Simulation summary

When a (001) slab of Pd7Se4 (P2_12_12, no. 18) is calculated with r2SCAN, the oxygen adsorption energy calculated with the r²SCAN functional is 2.15 eV, the r2SCAN Ead(OH) is 0.65 eV and the E_ads(O) − E_ads(OH) (r²SCAN) is 1.50 eV. When the (111) surface of Mn6Ni16Si7 (Fm-3m) (slab: large) is calculated with r2SCAN, the oxygen adsorption energy calculated with the r²SCAN functional is -1.47 eV.